transition-state theory on RPBE//r2SCAN+rVV10 gives the ligand transfer F* + SiHCl(CH3)2 → Cl* + SiHF(CH3)2, which hands Cl to a top Y atom (originally bonded to 3 O and 3 F) on fluorinated bixbyite Y2O3(111), with 3.1 F per nm² (1.94 nm² cell) (remark: r2SCAN+rVV10 missed its lab check on barriers) a log10 of the rate of crossing the barrier in s⁻¹ (from the gas at 1 Torr, per free site, 150 °C) of -16.7, a log10 of the rate of crossing the barrier in s⁻¹ (from the gas at 1 Torr, per free site, 250 °C) of -13.4 and a log10 of the rate of crossing the barrier in s⁻¹ (from the gas at 1 Torr, per free site, 350 °C) of -11.1.
DD-PBE0 on HSE06 geometries predicts that a defect pair of a germanium-on-silicon substitution and a copper interstitial (Ge_Si–Cu_i) in alpha-quartz silicon dioxide (P3221) (charge +2, spin 1/2, about C1 symmetry, nucleus: O with 1 Si at 1.68 Å, 1 Ge at 1.78 Å and 1 Cu at 2.16 Å, 2.16 Å from the atom with the most spin) has an isotropic ¹⁷O hyperfine coupling a of -26.5 MHz, an axial ¹⁷O hyperfine coupling b (A∥ = a + 2b) of -5.93 MHz and a net spin on the atom (in its Voronoi cell) of 0.028 electrons.
LAK on r2SCAN geometries gives an O atom (bonded to 1 In and 2 Ga; 3.80 Å from the defect) at an O vacancy (charge 0; the missing O was bonded to 2 In and 1 Ga; nearest metals Ga at 1.6 Å, In at 1.7 Å, In at 2.7 Å, In at 2.9 Å and Ga at 3.4 Å) in amorphous In-Ga oxide (In:Ga = 1:2) (remark: such values missed their lab check; a learned potential made the glass) a quadrupole coupling C_Q of ¹⁷O of 4.67 MHz.
ωB97X-D3(BJ) predicts that the gas-phase protonolysis VOCl3 + HN(CH3)2 → VO(N(CH3)2)Cl2 + HCl has a V-N distance (new bond in the first product) of 1.77 Å, a V-N Mayer bond order (new bond in the first product) of 1.24, a Hirshfeld charge on the V in the first product of 0.45 e, a H-Cl distance (new bond in the second product) of 1.28 Å and a H-Cl Mayer bond order (new bond in the second product) of 0.99.
LAK on r2SCAN geometries gives an O atom (bonded to 1 In, 1 Ga and 2 Zn; 3.95 Å from the defect) at interstitial H (charge -1; as a hydroxyl; nearest metals Zn at 2.3 Å, Zn at 2.5 Å, Zn at 2.5 Å, Zn at 2.6 Å and Zn at 2.9 Å) in amorphous InGaZnO_x (In/Ga/Zn molar ratio 1/1/4) (remark: such values missed their lab check; a learned potential made the glass; metals trap two of the electrons, and in HSE06 such forms are almost never as stable as charge +1; includes a lasting rearrangement of the glass) a quadrupole coupling C_Q of ¹⁷O of 1.90 MHz.
LAK on r2SCAN geometries gives an O atom (bonded to 4 Zn; 3.59 Å from the defect) at an O vacancy holding one H (charge +1; as H on metal; the missing O was bonded to 1 In and 3 Zn; nearest metals Zn at 2.0 Å, Zn at 2.2 Å, In at 2.6 Å, Zn at 2.7 Å and Zn at 3.2 Å) in a-InZnO (In:Zn = 1:5) (remark: such values missed their lab check; a learned potential made the glass; the sign means little, as η is near 1) a quadrupole coupling C_Q of ¹⁷O of -1.40 MHz.
PBEsol on HSE06 geometries gives osmium at a substitutional site (Os_C) in cubic diamond (carbon) (charge -1, spin 1/2, about C3v symmetry, nucleus: C with 3 C at 1.49 to 1.52 Å and 1 Os at 1.85 Å, 1.85 Å from the atom with the most spin, mean of 3 alike) an isotropic ¹³C hyperfine coupling a of 1.14 MHz, an axial ¹³C hyperfine coupling b (A∥ = a + 2b) of 2.27 MHz and a net spin on the atom (in its Voronoi cell) of 0.030 electrons.
r2SCAN-D4//ωB97X-D3(BJ) predicts that the gas-phase ion-pair formation e⁻ + MnCp(CO)(NH3) → MnCp(NH3)⁻ (as loosely held pieces) + CO⁺ + e⁻ (remark: not checked against measurements; a ground state's spin is unsure) has a thermochemical threshold energy at 0 K of 15.21 eV.
HSE06 on r2SCAN geometries gives an O atom (bonded to 1 In and 2 Ga; 2.55 Å from the defect) at an O vacancy with one H 5.5 Å away (charge +1; as H on metal; the missing O was bonded to 1 In and 2 Ga; the metals nearest to the vacant site are Ga at 1.8 Å, Ga at 2.1 Å, In at 2.3 Å, Ga at 2.8 Å and Ga at 3.3 Å) in amorphous InGaZnO_x (In/Ga/Zn molar ratio 2/3/1) (remark: such values missed their lab check; a learned potential made the glass) a quadrupole coupling C_Q of ¹⁷O of -3.99 MHz.
B3LYP-D4/C-PCM gives the first transition state in the aqueous cleavage of the Si-Si bond of SiH3-SiH3 (a cluster model of silicon) by OH⁻ (4 further explicit waters, etchant at 1 mol/L, associative path; at this point: Si-O forms) a Si-Si distance (bond to the leaving group) of 2.339 Å, a magnitude of the imaginary frequency of 106 cm-1, a Si-O distance (forming bond) of 2.313 Å and an angle between the forming bond and the bond to the leaving group of 80 degrees.
HSE06 predicts that N_O-H complex near the a-Al2O3/a-In3GaZn2O8 interface (2.4 Å into the amorphous In3GaZn2O8 from interface 1) (remark: one site in one model; includes a wider rearrangement of the stack; the passivant doesn't stay bonded at the defect; its depth differs with its charge; not checked against measurements) has a binding energy (positive if bound) relative to a free H atom (charge +4 before and after) of 2.87 eV.
binary-encounter-Bethe (BEB) theory on G0W0 levels//ωB97X-D3(BJ) predicts that gaseous Cu(allyl)2 (name: bis(allyl)copper) (remark: not checked against measurements) has an electron-impact ionization rate coefficient (Maxwellian electrons, kT = 2 eV) of 1.3e-15 m³/s, an electron-impact ionization rate coefficient (Maxwellian electrons, kT = 3 eV) of 6.6e-15 m³/s, an electron-impact ionization rate coefficient (Maxwellian electrons, kT = 5 eV) of 3.3e-14 m³/s and an electron-impact ionization rate coefficient (Maxwellian electrons, kT = 10 eV) of 1.5e-13 m³/s.
PBEsol on r2SCAN+rVV10 geometries predicts that the 6-cation-layer rutile (P42/mnm) TiO2(100) slab in vacuum (2×2 cell, with 1 × (3 O replaced by 2 N) on each face per 54 Å² cell) (remark: not checked against measurements; these methods wrongly put other TiO2 phases below rutile) has an energy relative to the bulk rutile (P42/mnm) phase and free NH3 and H2O at 0 K of 596.0 meV per cation.
LAK on r2SCAN geometries gives a Zn atom (bonded to 4 O; 3.16 Å from the defect) at an O vacancy (charge +2; the missing O was bonded to 2 In and 2 Zn; nearest metals Zn at 2.3 Å, Zn at 2.3 Å, In at 2.7 Å, In at 3.0 Å and Zn at 3.0 Å) in amorphous In-Zn oxide (In:Zn = 1:2) (remark: such values missed their lab check; a learned potential made the glass) a quadrupole coupling C_Q of ⁶⁷Zn of 21.2 MHz.
binary-encounter-Bethe (BEB) theory on G0W0 levels//ωB97X-D3(BJ) predicts that gaseous Lu(OH)2 (name: dihydroxolutetium) (remark: not checked against measurements) has a peak total electron-impact ionization cross section of 8.74 Å² and an electron energy at the peak of the ionization cross section of 88 eV.
PBEsol predicts that a single Rh atom adsorbed at an A-type, square-microfaceted step of Ag(111) (remark: the same calculation in r2SCAN+rVV10 missed its lab check on barriers; the adatom is metastable, as it's lower once it enters or rearranges the surface) has a hopping barrier on the upper terrace of 0.101 eV, a hopping barrier along the step's foot of 0.612 eV, a barrier for descending the step by a hop, from its upper edge of 0.977 eV, a Ehrlich-Schwoebel barrier by a hop (descent saddle less terrace saddle) of 0.801 eV, a barrier for descending the step by exchange, from its upper edge of 0.098 eV and a Ehrlich-Schwoebel barrier by exchange (descent saddle less terrace saddle) of -0.078 eV.